DFT results

Crystal  Symmetry  measured  Functional  Remark  Result
HfZr5VSb2  Amm2, orthorhombic  -  PBEsol  -  density 8.170 g/cm³; mean distance to the nearest neighbour 2.822 Å; lattice constant a 3.670 Å; lattice constant b 13.40 Å; lattice constant c 7.679 Å; mean distance from Zr to its 2 nearest neighbours 2.772 Å
Sn4Ge4Se3STe4  Cm, monoclinic  -  r²SCAN+rVV10  -  density 5.835 g/cm³; mean distance to the nearest neighbour 2.683 Å; lattice constant a 9.404 Å; lattice constant b 8.178 Å; lattice constant c 12.33 Å; β of the conventional cell 112.0 °
Ta4RuRh3Ga2Al2  Imm2, orthorhombic  -  r2SCAN  -  density 12.15 g/cm³; mean distance to the nearest neighbour 2.586 Å; lattice constant a 4.440 Å; lattice constant b 10.61 Å; lattice constant c 7.696 Å; mean distance from Rh to its 11 nearest neighbours 2.758 Å
Zn3Hg4STe6  Cm, monoclinic  -  HSE06  -  density 6.874 g/cm³; mean distance to the nearest neighbour 2.648 Å; lattice constant a 14.77 Å; lattice constant b 4.431 Å; lattice constant c 13.32 Å; β of the conventional cell 95.68 °
K2Cd2STeSe  Cm, monoclinic  -  r2SCAN  -  density 4.050 g/cm³; mean distance to the nearest neighbour 2.761 Å; lattice constant a 14.57 Å; lattice constant b 4.455 Å; lattice constant c 8.096 Å; β of the conventional cell 122.3 °
NbCoP  Pnma, orthorhombic  -  r2SCAN  -  density 8.048 g/cm³; mean distance to the nearest neighbour 2.336 Å; lattice constant a 6.108 Å; lattice constant b 3.575 Å; lattice constant c 6.910 Å; mean distance from Nb to its 13 nearest neighbours 2.743 Å
Rh4Cu2Ag3  Immm  -  r2SCAN  -  density 10.98 g/cm³; mean distance to the nearest neighbour 2.661 Å; lattice constant a 3.813 Å; lattice constant b 8.148 Å; lattice constant c 8.398 Å; mean distance from Cu to its 12 nearest neighbours 2.726 Å
Mo4CoGaSe7S  R3m, rhombohedral  -  r2SCAN  -  density 6.477 g/cm³; mean distance to the nearest neighbour 2.343 Å; lattice constant a 7.299 Å; lattice constant c 18.29 Å; mean distance from S to its nearest neighbour 2.380 Å; mean distance from Se to its nearest neighbour 2.310 Å
YFeRuAsP  C2, monoclinic  -  r2SCAN  -  density 7.463 g/cm³; mean distance to the nearest neighbour 2.442 Å; mean distance from Ru to its 4 nearest neighbours 2.318 Å; mean distance from Fe to its 4 nearest neighbours 2.319 Å
MgCdSc3Ag  I4/mmm, tetragonal  -  r2SCAN  -  density 4.886 g/cm³; mean distance to the nearest neighbour 3.005 Å; lattice constant a 4.912 Å; lattice constant c 21.38 Å; mean distance from Mg to its 14 nearest neighbours 3.257 Å; mean distance from Cd to its 14 nearest neighbours 3.260 Å
BaSr3Au6  Amm2, orthorhombic  -  r2SCAN  -  density 9.281 g/cm³; mean distance to the nearest neighbour 2.988 Å; lattice constant a 4.662 Å; lattice constant b 4.138 Å; lattice constant c 29.35 Å; mean distance from Ba to its 7 nearest neighbours 3.288 Å
MnPtCo2Ni4B8  Cm, monoclinic  -  r2SCAN  -  density 8.724 g/cm³; mean distance to the nearest neighbour 1.939 Å; lattice constant a 7.901 Å; lattice constant b 6.025 Å; lattice constant c 6.776 Å; β of the conventional cell 125.6 °
Ta2WTeS5  Cm, monoclinic  -  r²SCAN+D3(BJ)  -  density 7.407 g/cm³; mean distance to the nearest neighbour 2.445 Å; lattice constant a 13.68 Å; lattice constant b 3.365 Å; lattice constant c 8.810 Å; β of the conventional cell 112.8 °
Ca2SnS4  Pbam  Ca2SnS4 (orthorhombic, Pnma): density = 2.9256 g/cm³ (calculated from X-ray cell)  HSE06  -  density 3.401 g/cm³; mean distance to the nearest neighbour 2.618 Å; lattice constant a 7.078 Å; lattice constant b 11.44 Å; lattice constant c 3.945 Å; mean distance from S to its nearest neighbour 2.556 Å
Ca3Nb2O8  C2/m, monoclinic  Ca3Nb2O8 (phase not stated): density = 4.23 g/cm³  r2SCAN  -  density 3.791 g/cm³; mean distance to the nearest neighbour 1.947 Å; lattice constant a 10.42 Å; lattice constant b 5.919 Å; lattice constant c 6.708 Å; β of the conventional cell 113.2 °
SnPb2Ge2Si  Cm  -  r2SCAN  -  density 6.550 g/cm³; mean distance to the nearest neighbour 2.562 Å; lattice constant a 14.56 Å; lattice constant b 4.317 Å; lattice constant c 6.293 Å; β of the conventional cell 115.1 °
La4H11F  Cm, monoclinic  -  HSE06  -  density 4.935 g/cm³; mean distance to the nearest neighbour 2.281 Å; lattice constant a 15.97 Å; lattice constant b 3.970 Å; lattice constant c 6.887 Å; β of the conventional cell 115.5 °
Ni5AgAu2In16  I222, orthorhombic  -  r2SCAN  -  density 9.240 g/cm³; mean distance to the nearest neighbour 2.726 Å; lattice constant a 9.355 Å; lattice constant b 9.360 Å; lattice constant c 10.80 Å; mean distance from Ag to its 10 nearest neighbours 2.854 Å
Hf6TiMnPd4  I4mm, tetragonal  -  r2SCAN  not the ground state; doubtful  density 12.04 g/cm³; mean distance to the nearest neighbour 2.803 Å; lattice constant a 4.587 Å; lattice constant c 20.96 Å; mean distance from Ti to its 14 nearest neighbours 3.017 Å; mean distance from Mn to its 14 nearest neighbours 3.020 Å
Hf3TiTa4Si4  Amm2, orthorhombic  -  r2SCAN  -  density 11.26 g/cm³; mean distance to the nearest neighbour 2.699 Å; lattice constant a 5.384 Å; lattice constant b 5.383 Å; lattice constant c 14.44 Å; mean distance from Ti to its 5 nearest neighbours 2.745 Å
K3ScH6  C2/m, monoclinic  -  HSE06  -  density 1.536 g/cm³; mean distance to the nearest neighbour 2.202 Å; lattice constant a 10.92 Å; lattice constant b 6.314 Å; lattice constant c 6.389 Å; β of the conventional cell 124.3 °
Nb3Ru3GeSi2  P-62m, hexagonal  -  r2SCAN  -  density 8.753 g/cm³; mean distance to the nearest neighbour 2.522 Å; lattice constant a 6.359 Å; lattice constant c 3.851 Å; mean distance from Nb to its 15 nearest neighbours 2.963 Å
Sc2Pd8Zn2In3Ga  Immm, orthorhombic  -  r2SCAN  -  density 9.446 g/cm³; mean distance to the nearest neighbour 2.730 Å; lattice constant a 6.177 Å; lattice constant b 6.651 Å; lattice constant c 12.72 Å; mean distance from Ga to its 8 nearest neighbours 2.704 Å
Mg5BeNiO8  Immm, orthorhombic  -  HSE06  -  density 3.853 g/cm³; mean distance to the nearest neighbour 1.947 Å; lattice constant a 5.647 Å; lattice constant b 5.841 Å; lattice constant c 8.288 Å; mean distance from Mg to its 6 nearest neighbours 2.067 Å